Computed values

[r2SCAN+rVV10] Pu₂Cl₅ [No. 15]: magnetization M = 1.57 Bohr magnetons per atom